At the HSE06 level, Tc on Ga's site in InGaZnO4 (space group P2/m) (Ga and Zn ordered in rows, charge 0, spin 2, about Cs symmetry, nucleus: In with 6 O at 2.14 to 2.22 Å, 3.64 Å from the atom with the most spin, mean of 2 alike) (remark: the isotropic part lacks core polarization) shows a smallest-magnitude principal value of the ¹¹⁵In hyperfine tensor of 18.9 MHz, an indium-115 hyperfine tensor eigenvalue with the second-largest absolute value of 18.9 MHz and an A(¹¹⁵In) principal value (largest in magnitude) of 21.9 MHz.
At the HSE06 level, N on O's site next to a vacancy of In in bixbyite In2O3 (space group Ia-3) (charge 0, spin 1, on the In site with 6 O at a mean 2.19 Å, about C1 symmetry, nucleus: In with 5 O at 2.12 to 2.16 Å, 3.42 Å from the atom with the most spin) (remark: the isotropic part lacks core polarization) shows a smallest-magnitude principal value of the ¹¹⁵In hyperfine tensor of 21.3 MHz, an indium-115 hyperfine tensor eigenvalue with the second-largest absolute value of 21.8 MHz and an A(¹¹⁵In) principal value (largest in magnitude) of 31.0 MHz.